Computed values

DFT-HSE06 run on AlGaSb2 [P-4m2], Ni_Ga defect, an ordered alloy (remark: may be too deep; a charge may not be stable; this method missed its lab check on levels) finished: emission width at 300 K (hole capture at charge -2) = 0.17 eV
DD-RSH-CAM run on InAl7N8 [Cm], Ir on In's site, an ordered alloy finished: emission width at 300 K (hole capture at charge 0) = 0.58 eV
DFT-HSE06 run on Ga7AlAs8 [F-43m], Bi on Al's site, an ordered alloy finished: emission width at 300 K (hole capture at charge 0) = 0.22 eV
DD-RSH-CAM run on InAl3P4 [P-43m], Sr on In's site, an ordered alloy (remark: this method missed its lab check on levels) finished: emission width at 300 K (electron capture at charge 0) = 0.29 eV
DD-RSH-CAM run on ZnMgO2 [Pmc2_1], Re_Zn defect, an ordered alloy finished: emission width at 300 K (hole capture at charge +2) = 0.71 eV
DFT-HSE06 run on alpha-Ga2O3 [R-3c], vanadium (V, which isn't a vacancy) on Ga's site (remark: this method missed its lab check on levels) finished: emission width at 300 K (hole capture at charge 0) = 0.70 eV
DD-RSH-CAM run on Zn4SeS3 [P-43m], Hf_Zn defect, an ordered alloy finished: emission width at 300 K (hole capture at charge +1) = 0.35 eV
DFT-HSE06 run on zinc-blende GeSi, Ta_Si defect finished: emission width at 300 K (hole capture at charge -1) = 0.16 eV
DFT-HSE06 run on Al3YN4 [Cm], Re_Y defect, an ordered alloy finished: emission width at 300 K (hole capture at charge +1) = 0.56 eV
DD-RSH-CAM run on ferroelectric TaLiO3 [R3c], Ag_Li defect (remark: a charge may not be stable) finished: emission width at 300 K (electron capture at charge +1) = 0.77 eV
DD-RSH-CAM run on ZnMgSe2 [P-4m2], Bi_Zn defect, an ordered alloy finished: emission width at 300 K (hole capture at charge 0) = 0.50 eV
DD-RSH-CAM run on Al7ScN8 [Cm], K_Al defect, an ordered alloy, on the 2a site with 4 N neighbours at a mean 1.91 Å (remark: a lower state may be missing) finished: emission width at 300 K (electron capture at charge -1) = 0.64 eV
DFT-HSE06 run on CdTe, As_Te defect (remark: not converged with the cell's size; not checked against measurements) finished: emission width at 300 K (electron capture at charge 0) = 0.24 eV
DFT-HSE06 run on Si2CN4 [Aea2], Cu on C's site (remark: this method missed its lab check on levels) finished: emission width at 300 K (hole capture at charge -2) = 0.66 eV
DD-RSH-CAM run on alpha-As2Se3, Pd_As defect, on the 4e site with 3 Se neighbours at a mean 2.42 Å finished: emission width at 300 K (electron capture at charge 0) = 0.31 eV
DFT-HSE06 run on Al2SbAs [P-4m2], Ca on Al's site, an ordered alloy (remark: not converged with the cell's size; a lower state may be missing; not checked against measurements) finished: emission width at 300 K (electron capture at charge 0) = 0.28 eV
DD-RSH-CAM run on YAG (Al5Y3O12) [Ia-3d], Fe_i defect (remark: a lower state may be missing; this method missed its lab check on levels) finished: emission width at 300 K (electron capture at charge +3) = 0.79 eV
DFT-HSE06 run on hexagonal CdSe, Fe_i defect (remark: a lower state may be missing; this method missed its lab check on levels) finished: emission width at 300 K (hole capture at charge +1) = 0.37 eV